Calculations on Cu₄Ni₃Rh in I4/mmm with PBEsol yield a B0 of 203 GPa.